formula & system & theory & remark & NQCC C_Q for ¹⁷O [MHz] & η$_{Q}$ \\
\hline
InGaZnO$_{4}$ (amorphous, low density, 5.24 g/cm³) & O atom (bonded to 1 In, 1 Ga and 1 Zn; 2.75 Å from the defect) at an O vacancy holding one H (charge -1; as H on metal; the missing O was bonded to 2 In, 1 Ga and 1 Zn; nearest metals Zn at 1.8 Å, Ga at 1.9 Å, In at 2.0 Å, In at 2.6 Å and In at 3.8 Å) & r2SCAN & such values missed their lab check; a learned potential made the glass; it may ionize in a larger cell; metals trap two of the electrons, and in HSE06 such forms are almost never as stable as charge +1 & 4.57 & 0.48 \\